Calculated properties

optB88-vdW on rev-vdW-DF2 geometries predicts that an ordered monolayer of the amine C6H7N (R-NH2 → RNH2*, R = phenyl) on bare Ta(110) substrate (remark: not checked against measurements; a small difference, which magnifies errors; at one density or more, not every molecule is bonded to the surface; at one density or more, a ring has leant over, and binds through its carbons) has a reaction energy per additional molecule as coverage goes from 3.72 to 4.35 nm⁻² (negative if favourable) of -1.7 eV and a reaction energy per additional molecule as coverage goes from 4.35 to 5.21 nm⁻² (negative if favourable) of 2.5 eV. BEEF-vdW on rev-vdW-DF2 geometries predicts that an ordered monolayer of the phosphonic acid C7H9O3P (R-PO(OH)2 → RPO3H* + ½ H2, R = benzyl) on bare RuAl(110) surface (remark: not checked against measurements; r2SCAN+rVV10's magnetism here may be an artefact; a small difference, which magnifies errors) has a reaction energy per additional molecule as coverage goes from 3.19 to 3.99 nm⁻² (negative if favourable) of -1.9 eV. BEEF-vdW on rev-vdW-DF2 geometries predicts that an ordered monolayer of the phosphonic acid C6H2F5O3P (R-PO(OH)2 → RPO3H* + ½ H2, R = pentafluorophenyl) on bare Au(111) substrate (remark: not checked against measurements; without the herringbone reconstruction; a small difference, which magnifies errors) has a reaction energy per additional molecule as coverage goes from 2.75 to 3.43 nm⁻² (negative if favourable) of -0.7 eV and a reaction energy per additional molecule as coverage goes from 3.43 to 3.92 nm⁻² (negative if favourable) of -0.5 eV. r2SCAN+rVV10 on rev-vdW-DF2 geometries gives an ordered monolayer of the silanetriol C6H7F9O3Si (O-H* + R-Si(OH)3 → O-Si(OH)2R* + H2O, R = 1H,1H,2H,2H-perfluorohexyl) on hydroxylated α-Al2O3(0001) (15.3 bridging OH/nm²) (remark: not checked against measurements; the silanes aren't cross-linked; a small difference, which magnifies errors) a reaction energy per additional molecule as coverage goes from 2.56 to 3.41 nm⁻² (negative if favourable) of -1.1 eV. optB88-vdW on rev-vdW-DF2 geometries gives an ordered monolayer of the carboxylic acid C3H6O2 (R-COOH → RCOO* + ½ H2, R = ethyl) on bare Ir(111) substrate (remark: not checked against measurements; a thicker slab probably binds a little more strongly; a small difference, which magnifies errors) a reaction energy per additional molecule as coverage goes from 3.93 to 4.49 nm⁻² (negative if favourable) of -1.7 eV and a reaction energy per additional molecule as coverage goes from 4.49 to 5.24 nm⁻² (negative if favourable) of -0.9 eV. BEEF-vdW on rev-vdW-DF2 geometries predicts that an ordered monolayer of the amine C18H39N (R-NH2 → RNH2*, R = octadecyl) on pristine (110) surface of rutile SnO2 (remark: not checked against measurements; sensitive to the slab's thickness; a small difference, which magnifies errors) has a reaction energy per additional molecule as coverage goes from 2.33 to 3.11 nm⁻² (negative if favourable) of -1.4 eV. BEEF-vdW on rev-vdW-DF2 geometries gives an ordered monolayer of the amine C6H7N (R-NH2 → RNH2*, R = phenyl) on bare Rh(111) substrate (remark: not checked against measurements; a small difference, which magnifies errors; at one density or more, not every molecule is bonded to the surface) a reaction energy per additional molecule as coverage goes from 4.02 to 4.60 nm⁻² (negative if favourable) of -0.9 eV. r2SCAN+rVV10 on rev-vdW-DF2 geometries gives an ordered monolayer of the phosphonic acid C8H19O3P (R-PO(OH)2 → RPO3* + H2, R = octyl) on bare Al(111) substrate (remark: not checked against measurements; a thicker slab binds a little more weakly; a small difference, which magnifies errors; at one density or more, the molecules pull a cation off the surface, and may etch it) a reaction energy per additional molecule as coverage goes from 4.15 to 4.84 nm⁻² (negative if favourable) of -9.0 eV. rev-vdW-DF2 predicts that an ordered monolayer of the thiol C12H10S (R-SH → RS* + H*, R = biphenyl-4-yl, H* on a surface anion) on pristine (110) surface of rutile TiO2 (remark: not checked against measurements; sensitive to the slab's thickness; a small difference, which magnifies errors; at one density or more, not every molecule is bonded to the surface; at one density or more, protons moved, so the layer isn't quite the equation's product) has a reaction energy per additional molecule as coverage goes from 3.49 to 5.23 nm⁻² (negative if favourable) of -0.5 eV. BEEF-vdW on rev-vdW-DF2 geometries gives an ordered monolayer of the sulfonic acid C8H18O3S (R-SO3H → RSO3* + ½ H2, R = octyl) on bare Pt(111) substrate (remark: not checked against measurements; a small difference, which magnifies errors; at one density or more, includes a rearrangement of the surface) a reaction energy per additional molecule as coverage goes from 3.75 to 4.28 nm⁻² (negative if favourable) of -0.7 eV and a reaction energy per additional molecule as coverage goes from 4.28 to 5.00 nm⁻² (negative if favourable) of 1.0 eV.